First-principles data

We ran r2SCAN ΔSCF on HSE06 geometries on an O atom (bonded to 2 Si at 1.64 to 1.65 Å with an angle of 137°; 2.6 Å from the defect's centre; 0.2 Å into the Si0.75Ge0.25 from the Si0.75Ge0.25/SiO2 interface at the channel's lower face) at interstitial H (charge +1; 1.4 Å into the amorphous SiO2 from the Si0.75Ge0.25/SiO2 interface at the channel's lower face) in a stack of HfO2/SiO2 on Si0.75Ge0.25(001) strained to Si (remark: atoms' shifts narrowly missed their lab check; one small model of the interface; the alloy is an ordered stand-in; not converged with the cell's size) and found that its core-level O 1s binding-energy shift (relative to the same atom without the defect) is 0.11 eV.